r²SCAN run on cubic HfC in No. 225, nickel diffusing by the vacancy mechanism, on Hf's site, paired with a vacancy of Hf (remark: not checked against measurements) finished: binding energy of the solute–vacancy pair (positive values mean binding) = 2.07 eV
r²SCAN run on a Ga dangling bond (backed by three N) with added SH near the interface of SiO2 on the polar faces of GaN, 0.6 Å into the GaN from interface 1, the Ga face, (0001), of GaN against SiO2 (remark: one site in one model; a metastable level in HSE06; a lower structure may be missing; the passivant also bonds to other atoms; a nearby site is lower; a lower state of another sort isn't counted; its depth differs with its charge; the same calculation in HSE06 missed its lab check) finished: thermodynamic charge transition level ε(+2/+1) referenced to the GaN valence band maximum = 0.27 eV
DD-PBE0 on HSE06 geometries run on corundum (Al₂O₃), vacancy–yttrium defect pair (VAl–YAl), charge 0, spin 1/2, about C1 symmetry, nucleus: Al with 6 O at 1.82 to 2.00 Å, 1.87 Å from the atom with the most spin (remark: a lower, rearranged state exists; the isotropic part lacks core polarization) finished: ²⁷Al isotropic hyperfine coupling constant = -24.4 MHz, axial part b of the aluminum-27 hyperfine interaction (A∥ = A_iso + 2b) = 1.30 MHz
RPBE//rev-vdW-DF2 run on CO* → C* + O* on Cl-precovered Mo(110) (8.9 Cl atoms/nm²), 1.12 nm² cell (remark: the surface itself rearranges; the layer rearranges into a higher form than its reference, and a lower one may exist; the barrier may be too high, as the path starts above the reactants' lowest state) finished: reverse activation energy relative to the separately adsorbed products = 2.73 eV
rev-vdW-DF2 run on Q³ α-cristobalite SiO₂(101) surface (4.9 SiOH nm⁻²), band of the bend of OH bonded to Si and Zn (one mode per cell) at the reacting site before the step Zn-O-H* + Hf(NMe2)4 → Zn-O-Hf(NMe2)3* + HNMe2 (earlier: ZnMe2 binds at O-H and loses Me as CH4, then H2O replaces the grafted group's Me with OH, releasing CH4), 1.6 nm² cell (remark: such values missed their lab check in r2SCAN+rVV10) finished: harm. freq. = 994 cm^-1
RPBE on rescaled r2SCAN geometries run on hexagonal MoP in No. 187, fluorine trapped by the phosphorus vacancy, F next to 6 Mo and 1 P, including the vacancy's formation, F taken from HF with release of H2, removed P referred to the pure element (remark: not checked against measurements) finished: energy of solution ΔE_sol (ZPE not included) = 3.97 eV, E_sol incl. r2SCAN ZPE = 3.91 eV
r²SCAN run on Ru in P63/mmc, Y migration by the vacancy mechanism, on Ru's site, paired with a vacancy of Ru (remark: this method missed its lab check on differences between solutes) finished: Q with thermal equilibrium vacancies = 4.25 eV, activation energy of diffusion at a fixed vacancy concentration = 1.44 eV
r²SCAN run on amorphous InZnO_x (In/Zn = 2/1), In atom (bonded to 5 O at 2.08 to 2.25 Å), defect-free, quenched sample 7 (remark: such values missed their lab check, which had only other elements; a learned potential made the glass) finished: ¹¹⁵In quadrupole coupling C_Q (eQV_zz/h) = 166 MHz, quadrupolar asymmetry parameter ηQ = 0.15
LAK on r2SCAN geometries run on zinc-doped GaSb (F-43m) with a dopant concentration of 5.5×10²⁰ atoms/cm³ (3.12% of the gallium replaced), periodic array of neutral dopants, at the undoped r2SCAN+rVV10 lattice, no spin-orbit coupling (remark: not checked against measurements) finished: band velocity at the Fermi surface normalized to the undoped band's (corrected for the dopant array's band folding) = 1, Bloch character of the unfolded band at the Fermi energy = 97 %, Zn character of the band at the Fermi surface = 1.5 %, pre-doping band weight on the replaced atom at EF = 0.8 %
PBEsol on r2SCAN geometries run on bare Cu(110) surface, one impact of a neutral 25 eV Ar atom, incident along the normal, on a line that passes 1.25 Å from Cu at the top and 1.01 Å from Cu 1.1 Å below the top, slab at 0 K (remark: not checked against measurements; one trajectory, not a mean) finished: permanent energy change of the relaxed substrate and any sputtered or scattered species at rest, referenced to the unbombarded substrate and free projectile = 0.95 eV
HSE06 on r2SCAN geometries run on wurtzite CdSe (P6₃mc) in which Br replaces 6.25% of the Se atoms, a dopant density of 1.1×10²¹ cm⁻³, periodic array of neutral dopants, at the undoped r2SCAN+rVV10 lattice, no spin-orbit coupling (remark: not checked against measurements) finished: band velocity at the Fermi surface normalized to the undoped band's (corrected for the dopant array's band folding) = 1.01, Bloch character of the unfolded band at the Fermi energy = 96 %, Br character of the band at the Fermi surface = 3.8 %, pre-doping band weight on the replaced atom at EF = 3.4 %
ωB97M-V//ωB97X-D3(BJ) run on gas-phase dissociative ionization e⁻ + SbMe2(NEtMe) → SbMe2⁺ + NEtMe + 2 e⁻ (remark: not checked against measurements) finished: 0 K thermochemical threshold energy = 9.66 eV
harmonic transition-state theory on RPBE//rev-vdW-DF2 run on TaI₄–I bond-breaking step TaI₅* → TaI₄* + I* on Al-terminated Al₃Ta(110) with 5.0 C₂H₅ nm⁻² preadsorbed, 1.4 nm² cell (remark: the layer rearranges into a higher form than its reference, and a lower one may exist; any barrier to entering the layer is left out; may be too fast, as any rise to the separated fragments isn't counted) finished: log10 of the unblocked reaction probability per gas-surface encounter at 300 °C (no blocking by the layer) = -18.4
r²SCAN run on 4H-SiC:S (P63mc, [S] = 3.0×10²¹ cm⁻³, 6.25% of C sites), periodic array of neutral dopants, site beside 4 Si (hexagonal), at the undoped r2SCAN lattice, site symmetry 3m, no spin-orbit coupling (remark: not checked against measurements; the structure may be peculiar to so small a cell; another form is close in energy, and other methods may prefer it) finished: doping-induced valence band edge shift (aligned at the host cores) = -0.089 eV, unfolded spectral weight of the valence band maximum = 95 %, S-projected weight of the valence-band edge = 13 %
r2SCAN + transition-state theory run on interstitial O in amorphous In-Ga oxide (In:Ga = 3:1), mean over sites (remark: a learned potential made the glass; not checked against measurements; it may sooner change its charge at some sites; a lower hop is often missed; leaves out hops that are too fast for the theory, which lowers the mean) finished: log10 of the excess O²⁻ hopping rate in s⁻¹ over the lowest barrier, charge state -2, at 100 °C = 2.0, log10 of the excess O²⁻ hopping rate in s⁻¹ over the lowest barrier, charge state -2, at 250 °C = 5.2, log10 of the excess O²⁻ hopping rate in s⁻¹ over the lowest barrier, charge state -2, at 400 °C = 7.0
harmonic transition-state theory on rev-vdW-DF2 run on SiH₃N(CH₃)₂(ad) → SiH₂N(CH₃)₂(ad) + H(ad) on Ni/Si-terminated NiSi(111) precovered with N(CH₃)₂ at 3.5 × 10¹⁴ cm⁻², 1.16 nm² cell (remark: this method missed its lab check on clean surfaces' barriers; an adsorbed state may be short-lived; the barrier may be far too high, as the path may not begin at the reactant's lowest pose; getting through the layer probably has a higher barrier; may be too fast, as any rise to the separated fragments isn't counted) finished: log10 of the forward rate coefficient in s⁻¹ at 200 °C = 6.3, log10 of the forward rate coefficient in s⁻¹ at 300 °C = 7.1, log10 of the forward rate coefficient in s⁻¹ at 400 °C = 7.7
RPBE on r2SCAN+rVV10 geometries run on short-circuited RuAl(110)/Hf₀.₅Zr₀.₅O₂(001)/RuAl(110) capacitor with a ferroelectric Pca2_1 film, 8 cation planes thick, ordered alloy, CsCl-type RuAl strained to fit the film, abrupt single-domain model, polarization counted from cubic fluorite, with 1/2 H added for each outermost cation at its top interface, polarized away from the top interface (remark: not checked against measurements; includes any change in the interface's reconstruction) finished: H uptake energy of the interface relative to the stoichiometric interface and H₂ at 0 K, uncorrected = -0.37 eV per H added
r2SCAN with half a core hole run on amorphous oxide with a metal composition of In:Ga:Zn = 1:2:1, O atom (neighbours Ga at 1.84 Å (which has 4 O), Zn at 2.01 Å (4 O), In at 2.11 Å (6 O), In at 2.59 Å (7 O)), defect-free, quenched sample 7, 1 eV broadening, energy scale calibrated to ZnO's measured peak (remark: such values missed their lab check; a learned potential made the glass) finished: O K-edge absorption onset at a cross section of 0.25 Mb = 532.39 eV, E_centroid (O K-edge XAS, 528–548 eV) = 538.77 eV, O K-edge XANES peak energy (peak 1 of 2) = 534.5 eV, energy of the 2nd of 2 peaks in the O K-edge XANES = 537.8 eV
HSE run on monoclinic HfO₂ in No. 14, nitrogen–magnesium defect pair (NO–MgHf), charge 0, spin 1/2, on the O site with 3 Hf at a mean 2.08 Å, about C1 symmetry, nucleus: Mg with 6 O at 2.01 to 2.29 Å and 1 N at 2.37 Å, part of the defect, 2.37 Å from the atom with the most spin finished: CQ(²⁵Mg) = 5.65 MHz, electric field gradient asymmetry parameter = 0.40, integrated spin magnetization in the atom's Voronoi volume = 0.012 electrons, s-orbital spin population in the atom's PAW sphere = -0.001 electrons, d contribution to the site's PAW-sphere spin magnetisation = 0.002 electrons
r2SCAN+rVV10 run on individual Ga atom on a free-standing 1H-MoSe₂ membrane with a single-atom Mo vacancy, where it lands, in a periodic sheet of 80 atoms finished: E_HOMO vs. vacuum level on the side with the atom = -5.44 eV, LUMO energy relative to the vacuum level on the atom's side = -4.88 eV
rev-vdW-DF2 run on Al(N(CH3)2)2(EtCp) adsorbed on Al-terminated Ni2Al3(10-11) (remark: an adsorbate's ring lies on the surface, and has nearly left its metal) finished: longest C–N bond in the adsorbed species = 1.49 Å
r²SCAN run on amorphous In-Ga-Zn oxide (In:Ga:Zn = 1:4:1), O atom (bonded to 1 In and 2 Ga; 3.98 Å from the defect) at interstitial H (charge -1; as a hydroxyl; nearest metals Ga at 2.4 Å, Ga at 2.7 Å, In at 2.8 Å, In at 3.0 Å and Ga at 3.1 Å) (remark: such values missed their lab check; a learned potential made the glass; metals trap two of the electrons, and in HSE06 such forms are almost never as stable as charge +1) finished: NQCC C_Q for ¹⁷O = 3.92 MHz, quadrupolar asymmetry parameter ηQ = 0.88
a mean-field microkinetic model on optB88-vdW//rev-vdW-DF2 (worse than guessing on published processes) run on thermal ALD of Ir on Ir(111) from Ir(CH2CHCH2)(CO)3, then HI, then H2, doses: 10 Pa for 2 s then 100 Pa for 10 s then 100 Pa for 10 s, with 5 s purges (remark: this model missed its lab check; the model has no sink for the precursor's carbon, so any that stays limits growth; unlimited, CVD-like growth from an endless supply of gas, with solid C favoured) finished: net GPC (Ir, 300 °C) = 23 atoms/nm², net GPC (Ir, 400 °C) = 1400 atoms/nm²
r²SCAN run on amorphous oxide with a metal composition of In:Ga:Zn = 2:1:1, O atom (bonded to 1 In and 1 Ga at 1.81 to 2.08 Å), defect-free, quenched sample 8 (remark: such values missed their lab check; a learned potential made the glass; the sign means little, as η is near 1) finished: NQCC C_Q for ¹⁷O = 4.15 MHz, quadrupolar asymmetry parameter ηQ = 1
r²SCAN run on low-density a-InGaZnO₄ model with ρ = 5.24 g·cm⁻³, In atom (with a share of the trapped electrons; neighbours O at 2.16, 2.29, 2.30 and 2.50 Å; nearest metal In at 2.84 Å; 1.77 Å from the defect) at an O vacancy holding one H (charge -1; as H on metal; the missing O was bonded to 2 In and 1 Zn; nearest metals In at 1.5 Å, In at 1.8 Å, Zn at 2.1 Å, Ga at 3.3 Å and Zn at 3.5 Å) (remark: such values missed their lab check, which had only other elements; a learned potential made the glass; it may ionize in a larger cell; metals trap two of the electrons, and in HSE06 such forms are almost never as stable as charge +1) finished: ¹¹⁵In quadrupole coupling C_Q (eQV_zz/h) = -377 MHz, quadrupolar asymmetry parameter ηQ = 0.70
HSE run on wurtzite GaN in No. 186, cerium dopant on a gallium site (CeGa), charge +1 finished: on-site IFC of Ce (softest axis) = 16.8 eV/Å², on-site force constant of Ce along the intermediate principal axis = 20.2 eV/Å², largest eigenvalue of the on-site force-constant matrix of Ce = 20.2 eV/Å²
r2SCAN-D4//ωB97X-D3(BJ) run on reaction of MoI₄ with HCOOH to form Mo(HCOO)I₃ and HI in the gas phase (remark: the same calculation in ωB97M-V missed its lab check on activation energies) finished: activation enthalpy ΔH‡ at 298 K for the triplet pathway from isolated reactants = 36.1 kJ mol⁻¹
ωB97M-V/SMD//B3LYP-D4 with 12 explicit outer waters plus a DLPNO-CCSD(T) correction found without them run on the aqueous equilibrium [Ge(OH)6]²⁻ + C6H6O ⇌ [Ge(C6H5O)(OH)5]²⁻ + H2O, ligand, in any protonation state: phenolate (remark: not checked against measurements, and ωB97M-V/SMD's mean absolute error on binding constants is 2.5 log units) finished: log K at 25 °C = 2.3
r²SCAN run on amorphous oxide with a metal composition of In:Ga:Zn = 1:1:2, Ga atom (with a share of the trapped electrons; neighbours O at 1.88, 1.91 and 1.92 Å; nearest metal Zn at 2.58 Å; 1.63 Å from the defect) at an O vacancy with one H 2.2 Å away (charge -1; as H on metal; the missing O was bonded to 2 Ga and 1 Zn; the metals nearest to the vacant site are Ga at 1.6 Å, Zn at 1.7 Å, Ga at 2.7 Å, Zn at 3.1 Å and Zn at 3.2 Å) (remark: such values missed their lab check; a learned potential made the glass; metals trap two of the electrons, and in HSE06 such forms are almost never as stable as charge +1; includes a lasting rearrangement of the glass) finished: ⁷¹Ga C_Q = -19.8 MHz, quadrupolar asymmetry parameter ηQ = 0.53
r2SCAN+rVV10//rev-vdW-DF2 run on Al(acac)I2(ads) → AlI₂(ads) + acac(ads) on NiAl(100) with Al termination, acac: acetylacetonate (remark: the same calculation in rev-vdW-DF2 missed its lab check; a lower path, on which other bonds change too, may exist; only an estimate, as no saddle converged) finished: ETS − EIS, with the adsorbed reactant as initial state = 1.19 eV, transition-state energy relative to the gas-phase reactant = -2.84 eV
r²SCAN run on amorphous Ga-Zn oxide (Ga:Zn = 2:1), Ga atom (bonded to 4 O; 3.53 Å from the defect) at an O vacancy with one H 2.0 Å away (charge -1; as H on metal; the missing O was bonded to 2 Ga and 2 Zn; the metals nearest to the vacant site are Ga at 1.5 Å, Zn at 1.6 Å, Ga at 2.0 Å, Zn at 2.7 Å and Zn at 2.8 Å) (remark: not checked against measurements; a learned potential made the glass; metals trap two of the electrons; without the cell's charged background, about 0.2 eV higher per unit of positive charge; with the core hole its sign may differ) finished: initial-state ΔBE(Ga 1s) vs. the Ga mean in the defect-free film = -0.10 eV, ΔEB(Ga 1s, initial state) with respect to the same site in the defect-free cell = -0.02 eV
B2GP-PLYP-D3(BJ)//ωB97X-D3(BJ) run on gaseous Ni(CO), name: carbonylnickel (remark: this method's mean absolute error is over its lab check's limit) finished: AEA = 0.69 eV